DFT results

r2SCAN+rVV10 predicts that Ca2C3 [C2/m] has a net moment of 0.0 μB per atom.
r²SCAN predicts that TiNb2C2 [C2/m] has a net moment of 0.0 μB per atom.
r2SCAN+rVV10 gives CuCd2GaTe4 [I-42m] a net moment of 0.0 μB per atom.
r2SCAN+U predicts that Sr3Ni2O5 [Immm] has a net moment of 0.0 μB per atom.
r2SCAN+rVV10 gives double perovskite Sr2InTaO6 a net moment of 0.0 μB per atom.
r²SCAN gives MnAl3 [P4_2/mnm] a net moment of 0.0 μB per atom.
r²SCAN predicts that Ti3TaC4 [Pm-3m] has a net moment of 0.0 μB per atom.
r²SCAN gives KBaBiO4 [I4mm] a net moment of 0.0 μB per atom.
OFR2 gives Co2Si [Pnma] a net moment of 0.3 μB per atom.
r2SCAN+U predicts that Ni6O7 [P-1] has a net moment of 0.0 μB per atom.
r²SCAN predicts that LiCaNiH6 [F-43m] has a net moment of 0.0 μB per atom.
r²SCAN gives Ba5Y8Mn4O21 [I4/m] a net moment of 0.0 μB per atom.
r²SCAN gives Ba3Sn2 [P4/mbm] (remark: the magnetic order is undecided) a net moment of 0.1 μB per atom.
r2SCAN+rVV10 gives AlSb a net moment of 0.0 μB per atom.
r2SCAN+U predicts that LiGdMo2O8 [I-4] (remark: the magnetic order is undecided) has a net moment of 0.6 μB per atom.
r²SCAN predicts that LiSbS2 [C2/c] has a net moment of 0.0 μB per atom.